crystal & symmetry & functional & elastic shear modulus [GPa] & elastic modulus (E) [GPa] \\
\hline
ZrPa$_2$KP$_4$ & R$\bar{3}$m & r2SCAN & 39 & 100 \\